Simulation summary

monoclinic HfO2 (P21/c), C on O's site next to Ca on Hf's site, charge 0, spin 1, on the O site with 3 Hf at a mean 2.08 Å, about C1 symmetry, nucleus: O with 3 Hf at 2.13 to 2.19 Å and 1 Ca at 2.36 Å, 2.79 Å from the atom with the most spin | r2SCAN on HSE06 geometries (remark: in a test radical the isotropic part was over 25% off the all-electron value) | ¹⁷O Fermi contact term -7.82 MHz | uniaxial hyperfine constant b of the oxygen-17 nucleus (A∥ = a + 2b) -2.14 MHz